LDA run on ZrTi3Si4 [Pm], +0.75% biaxial strain in the (001) plane finished: average DOS within approximately ±0.2 eV of the Fermi level = 0.307 states/eV per atom